Simulation summary

With r2SCAN+rVV10, we obtain for RuO4 adsorbed on a full inhibitor layer of 3-hexyne (bound by hexyne → C6H9* + ½ H2; 2.7 per nm²) on bare Cu(111) (1.48 nm² cell) (remark: not checked against measurements; the inhibitors move aside, over an unknown barrier) a molecular adsorption energy (negative if bound) of -3.48 eV.
With LC-ωPBE-D3(BJ)/SMD//B3LYP-D4, we obtain for the aqueous cleavage of the Si-N bond of Si(OSiH3)3-NHSiH3 (a cluster model of silicon oxynitride) by HF2⁻ (3 further explicit waters, etchant at 1 mol/L, associative path) (remark: this method missed its lab check; the change with temperature is unreliable; ωB97M-V's Si-N barriers are far below those from measured etch rates) a log10 of the Eyring rate per bond in s⁻¹ (80 °C, 1 mol/L of etchant) of 3.1.
With r2SCAN+rVV10, we obtain for polar orthorhombic (Pca21) ZrO2 with La on 6.25% of the cation sites and Mo on 3.12% of the cation sites (zero stress, one Zr29La2MoO64 special quasirandom structure (SQS)) a mean static permittivity (at fixed strain) of 28.6, a static permittivity along the long axis a (at fixed strain) of 23.0, a static permittivity along b (at fixed strain) of 30.9 and a static permittivity along the polar axis c (at fixed strain) of 31.7.
With DFT (r2SCAN), we obtain for interstitial N at the coincidence interface of Si-terminated CoSi2(111) with Si-terminated 3C-SiC(111) (one solute atom per 1.10 nm², matched at 9:13 surface cells, rotated by 13.9°, SiC strained by 1.5% and 1.5%) (remark: not checked against measurements; an idealized interface, with no sites tried inside the SiC; includes a transfer of charge that parted faces wouldn't have) a free-surface segregation energy from an interstitial site in bulk CoSi2 (negative if bound) (solute on the SiC fracture surface) of -2.68 eV.
Calculations on the reaction C2H2N3* + H2O → triazole + OH* at a full inhibitor layer of 1,2,4-triazole (bound by triazole + OH* → C2H2N3* + H2O; 3.4 per nm²) on amorphous SiO2 with 4.1 OH/nm² (1.45 nm² supercell) with ωB97M-V//r2SCAN+rVV10 (remark: r2SCAN+rVV10 missed its lab check on layers' densities and losses; one patch of a glass that a learned potential made; the slab has a lower form) yield an activation barrier (from the adsorbed state) of 0.39 eV, a transition-state energy (relative to the separated reactants) of -0.19 eV, a reaction energy (from the separated reactants to the adsorbed products) of -0.98 eV, a reaction energy (from the separated reactants to the separated products) of -0.27 eV and a desorption energy of the gaseous product of 0.71 eV.
With r2SCAN on r2SCAN+rVV10 geometries, we obtain for one N2 molecule in fluorine-doped silicate glass (SiOF) with 7 at% F (Si36F8O68 supercell) (most favorable site in one cell, center to nearest glass atom 3.18 Å before insertion, shortest contact after insertion 3.00 Å for N–O) (remark: not checked against measurements; the glass is a bond-switching model) a solution energy (from the free gas, negative if bound) of -0.08 eV.
With r2SCAN on r2SCAN+rVV10 geometries, we obtain for a C atom (in C2H5Al; bonded to 2 H, C and Al) of reacted AlEt3 (split into C2H5Al (on W) and 2 × C2H5 (on W)) on adsorbate-free W (110) facet (adsorbed at a surface density of 0.88 × 10¹⁴ per cm²) (remark: other products may be lower) a Bader charge of C (ground state) of -0.64 e.
With rev-vdW-DF2//PBE0-D3(BJ), we obtain for the gas-phase reaction Rh(acac)(cod) → Rh(CH3)(cod) + CH3C(O)CHCO (acac: acetylacetonate, cod: 1,5-cyclooctadiene) (remark: not checked against measurements) a reaction enthalpy at 298 K of 286.4 kJ/mol.
Calculations on a free-standing (111) film of 5 cation layers cut from polar orthorhombic (Pca21) HfO2 (polar axis c, in-plane lattice relaxed, with areas as cut, with 1 × (OH⁻ added on the positive face and H⁺ added on the negative face) per 45 Å² cell) with r2SCAN+rVV10 (remark: not checked against measurements; sensitive to the arrangement of H; the k-mesh can miss a band edge) yield an ionisation energy (polarization's positive face) of 6.46 eV, an ionisation energy (polarization's negative face) of 6.42 eV, an electron affinity (polarization's positive face) of 1.80 eV, an electron affinity (polarization's negative face) of 1.76 eV and a computed band gap (counting any surface states) of 4.66 eV.
With r2SCAN+rVV10, we obtain for adsorbed WF6 on clean Cu2O(111) (molecularly adsorbed at 0.81 per nm²) a net Bader charge on the adsorbate of -0.43 e and a vacuum level shift on adsorption of 0.92 eV.
Calculations on the reaction SiCl3(NH3)(g) + e⁻ → SiCl3⁻(g) + NH3(g) with r2SCAN-D4//ωB97X-D3(BJ) (remark: not checked against measurements) yield a thermochemical threshold energy at 0 K of -2.34 eV.
Calculations on the aqueous [CrO(O2)2(OH)]⁻ ion (roughly pentagonal pyramidal, singlet, ligand bound by 4 O; ligand, in any protonation state: peroxide) with ωB97M-V/SMD//B3LYP-D4 with no outer waters yield a HOMO energy of -9.480 eV, a LUMO energy (may be a diffuse state) of -0.487 eV, a continuum solvation energy of -242.6 kJ/mol and a dipole moment (about the center of mass) of 2.14 D.
With hybrid DFT (HSE06), we obtain for an osmium dopant on a gallium site (Os_Ga) in indium gallium zinc oxide (P2/m, no. 10) (Ga and Zn ordered in rows, charge +2, spin 1/2, about Cs symmetry, nucleus: O with 1 Os at 1.98 Å and 3 In at 2.25 to 2.28 Å, 1.98 Å from the atom with the most spin) an isotropic ¹⁷O hyperfine coupling a of -3.12 MHz, an axial ¹⁷O hyperfine coupling b (A∥ = a + 2b) of -9.71 MHz, a quadrupole coupling eQVzz/h of ¹⁷O of -3.77 MHz, a field-gradient asymmetry η of 0.43, a net spin on the atom (in its Voronoi cell) of 0.058 electrons and a net s spin on the atom (in its PAW sphere) of 0.001 electrons.
Calculations on the gas-phase dissociative electron attachment e⁻ + SiCl3(OMe) → SiCl3⁻ + OCH3 with r2SCAN-D4//ωB97X-D3(BJ) (remark: not checked against measurements) yield a thermochemical threshold energy at 0 K of 1.97 eV.
With transition-state theory on r2SCAN+rVV10, we obtain for the reaction Hf(NMe2)4 → Hf(NMe2)3* + NMe2* (Hf(NMe2)4 = tetrakis(dimethylamido)hafnium) at a full inhibitor layer of butylphosphonic acid (bound by BuPO3H2 → PC4H10O3* + ½ H2; 5.9 per nm²), less one molecule per cell, on bare (110) face of molybdenum (1.54 nm² surface unit cell, gas-phase pressure of 10 Pa) (remark: not checked against measurements; a structure isn't fully relaxed; a surface atom is drawn up, over an unknown barrier; from a constrained structure, not a true saddle; the inhibitors move aside, over an unknown barrier; the reference layer relaxed to a lower form; with estimated vibrations) a log10 of the prefactor of the reaction from the adsorbed state in s⁻¹ (250 °C) of 9.0 and a log10 of the rate constant of the reaction from the adsorbed state in s⁻¹ (250 °C) of -79.3.
Calculations on elemental silicon (Fd-3m, no. 227) ((110) equi-biaxial tensile straining with free Poisson relaxation perpendicular to the plane) with DFT (r2SCAN) yield a distance between the Si-Si neighbours that the load stretches most (at 0% biaxial strain) of 2.356 Å, a distance between the Si-Si neighbours that the load stretches most (at 0.8% biaxial strain) of 2.370 Å, a distance between the Si-Si neighbours that the load stretches most (at 2% biaxial strain) of 2.393 Å, a distance between the Si-Si neighbours that the load stretches most (at 4% biaxial strain) of 2.433 Å, a distance between the Si-Si neighbours that the load stretches most (at 6% biaxial strain) of 2.476 Å and a distance between the Si-Si neighbours that the load stretches most (at 8% biaxial strain) of 2.521 Å.